Computed values

[r2SCAN] RuRh in C2, No. 5, under biaxial strain of +1% in the (010) plane (remark: doubtful): energy relative to the unstrained structure = 4.986 meV atom⁻¹
[PBE] molybdenum(VI) oxide (MoO3), sheet, in-plane strain: -1.6%, biaxial: energy relative to the unstrained structure = 4.523 meV atom⁻¹, mean in-plane stress (σ_xx + σ_yy)/2 (negative in compression) = -2.347 N/m
[SevenNet-l3i5 (machine-learned potential)] Sc5InN6 in Cmmm, No. 65, (100) in-plane biaxial strain of +2%, no out-of-plane cell relaxation: energy relative to the unstrained structure = 12.65 meV atom⁻¹, average of the two in-plane principal stresses (tension taken as positive) = 8.088 GPa
[Tersoff (force field)] SiGe in P3m1, -1% biaxial strain in the (10-10) plane: energy relative to the unstrained structure = 2.496 meV atom⁻¹, average of the two in-plane principal stresses (tension taken as positive) = -1.903 GPa
[SevenNet-l3i5 (machine-learned potential)] Pd4GeSi3 in Pm, No. 6, (010) in-plane biaxial strain of -3%, no out-of-plane cell relaxation: energy relative to the unstrained structure = 30.20 meV atom⁻¹, average of the two in-plane principal stresses (tension taken as positive) = -11.14 GPa
[LDA] aluminum arsenide (AlAs), (110) in-plane biaxial strain of -4.5%, no out-of-plane cell relaxation: energy relative to the unstrained structure = 55.65 meV atom⁻¹, average of the two in-plane principal stresses (tension taken as positive) = -9.661 GPa
[SevenNet-l3i5 (machine-learned potential)] Ti2CGe MAX phase in P6_3/mmc, No. 194, +3% [0001] uniaxial strain: energy relative to the unstrained structure = 5.883 meV atom⁻¹, uniaxial stress (+ tensile, − compressive) = 4.723 GPa
[PBE] TaNbO5 in P2_1/m, No. 11, uniaxially strained by +2.4% along [010], zero transverse strain: energy relative to the unstrained structure = 14.46 meV atom⁻¹, uniaxial stress (+ tensile, − compressive) = 13.96 GPa
[PET-MAD-S 1.6+D3(BJ) (machine-learned potential)] BiSbSeTe2 in C2/m, +1.5% biaxial strain in the (100) plane: energy relative to the unstrained structure = 2.704 meV atom⁻¹, average of the two in-plane principal stresses (tension taken as positive) = 0.858 GPa
[PET-MAD-S 1.6+D3(BJ) (machine-learned potential)] spinel magnesium orthogermanate, (110) in-plane biaxial strain of +2%, no out-of-plane cell relaxation: energy relative to the unstrained structure = 9.902 meV atom⁻¹, average of the two in-plane principal stresses (tension taken as positive) = 7.680 GPa
[PET-OMAD-S (machine-learned potential)] TaVO5 in P2_1/m, No. 11, applied [100]–[010] shear of +4.5%: energy relative to the unstrained structure = 2.903 meV atom⁻¹, shear stress = 2.092 GPa
[MACE-MPA-0 (machine-learned potential)] cesium manganese iodide (CsMnI3) in P6_3/mmc, No. 194, under biaxial strain of +2% in the (0001) plane: energy relative to the unstrained structure = 2.708 meV atom⁻¹, average of the two in-plane principal stresses (tension taken as positive) = 0.487 GPa
[MACE-MPA-0 (machine-learned potential)] LaLuAl2O6 in Imm2, -0.5% biaxial strain in the (100) plane: energy relative to the unstrained structure = 0.695 meV atom⁻¹, average of the two in-plane principal stresses (tension taken as positive) = -2.100 GPa
[Stillinger-Weber (force field)] WMo3S8, sheet, +4.5% uniaxial strain along a shortest lattice vector, other dimensions held: energy relative to the unstrained structure = 18.11 meV atom⁻¹, uniaxial stress (tension positive) = 4.375 N/m
[SevenNet-0 (machine-learned potential)] AlIn3As4 in P-43m, No. 215, applied [110]–[001] shear of +3%: energy relative to the unstrained structure = 1.926 meV atom⁻¹, shear stress = 0.733 GPa
[LDA] SrCaHf2O6 in I-42m, No. 121, under biaxial strain of -1.2% in the (001) plane: energy relative to the unstrained structure = 3.871 meV atom⁻¹, average of the two in-plane principal stresses (tension taken as positive) = -4.188 GPa
[PET-OMAD-S (machine-learned potential)] InGa2AlSb4 in Pmm2, -1.5% uniaxial strain along [100], other dimensions held: energy relative to the unstrained structure = 1.823 meV atom⁻¹, uniaxial stress (+ tensile, − compressive) = -1.289 GPa
[MACE-MPA-0 (machine-learned potential)] Nb3V3Sn2 in R32, No. 155, under biaxial strain of +0.8% in the (0001) plane: energy relative to the unstrained structure = 1.520 meV atom⁻¹, average of the two in-plane principal stresses (tension taken as positive) = 1.702 GPa
[PBE] altaite (lead telluride), -1% [001] uniaxial strain: energy relative to the unstrained structure = 1.207 meV atom⁻¹, uniaxial stress (+ tensile, − compressive) = -1.106 GPa
[LDA] hafnium germanate (HfGeO4) in Cmmm, No. 65, under biaxial strain of -1.5% in the (001) plane: energy relative to the unstrained structure = 7.041 meV atom⁻¹, average of the two in-plane principal stresses (tension taken as positive) = -6.790 GPa
[Stillinger-Weber (force field)] WMoS4, sheet, uniaxial strain of +3% in the sheet plane, transverse to the shortest primitive vector: energy relative to the unstrained structure = 8.363 meV atom⁻¹, uniaxial stress (tension positive) = 3.124 N/m
[PET-OMAD-S (machine-learned potential)] GeSi9 in R3m, No. 160, under biaxial strain of -1.5% in the (0001) plane: energy relative to the unstrained structure = 5.493 meV atom⁻¹, average of the two in-plane principal stresses (tension taken as positive) = -2.952 GPa
[PET-OMat-S (machine-learned potential)] Ga3PAs2 in Pmm2, No. 25, under biaxial strain of +3% in the (100) plane: energy relative to the unstrained structure = 17.48 meV atom⁻¹, average of the two in-plane principal stresses (tension taken as positive) = 3.934 GPa
[PET-MAD-S 1.6 (machine-learned potential)] Ta2Nb2CuAgAl10 in I4/mmm, +3% biaxial strain in the (001) plane: energy relative to the unstrained structure = 25.15 meV atom⁻¹, average of the two in-plane principal stresses (tension taken as positive) = 8.049 GPa
[PET-OMat-S+D3(BJ) (machine-learned potential)] Al2NP in R3m, No. 160, under biaxial strain of +1.2% in the (0001) plane: energy relative to the unstrained structure = 2.631 meV atom⁻¹, average of the two in-plane principal stresses (tension taken as positive) = 2.388 GPa
[Stillinger-Weber (force field)] 8H-zinc sulphide in P6_3mc, No. 186, (0001) in-plane biaxial strain of +2.4%, no out-of-plane cell relaxation: energy relative to the unstrained structure = 10.94 meV atom⁻¹, average of the two in-plane principal stresses (tension taken as positive) = 3.600 GPa
[PET-OMAD-S (machine-learned potential)] Mg3SnSi2N6 in P31m, No. 157, under biaxial strain of -1% in the (11-20) plane: energy relative to the unstrained structure = 2.030 meV atom⁻¹, average of the two in-plane principal stresses (tension taken as positive) = -2.767 GPa
[PBE] Cs4HgCdTe2 in R-3m, -1% biaxial strain in the (0001) plane: energy relative to the unstrained structure = 0.861 meV atom⁻¹, average of the two in-plane principal stresses (tension taken as positive) = -0.256 GPa
[LDA] Cd2PI in R3m, No. 160, under biaxial strain of -1.5% in the (0001) plane: energy relative to the unstrained structure = 4.678 meV atom⁻¹, average of the two in-plane principal stresses (tension taken as positive) = -1.713 GPa
[MACE-MPA-0 (machine-learned potential)] MnFePdNi5 in Immm, No. 71, (010) in-plane biaxial strain of +2.4%, no out-of-plane cell relaxation: energy relative to the unstrained structure = 18.19 meV atom⁻¹, average of the two in-plane principal stresses (tension taken as positive) = 9.466 GPa
[PET-OMAD-S (machine-learned potential)] InGaAsSb in R3m, No. 160, under biaxial strain of +1.5% in the (0001) plane: energy relative to the unstrained structure = 3.568 meV atom⁻¹, average of the two in-plane principal stresses (tension taken as positive) = 1.290 GPa
[PET-OMat-S (machine-learned potential)] Cd4Hg2SSe5 in P3m1, No. 156, +0.5% [0001] uniaxial strain: energy relative to the unstrained structure = 0.137 meV atom⁻¹, uniaxial stress (+ tensile, − compressive) = 0.291 GPa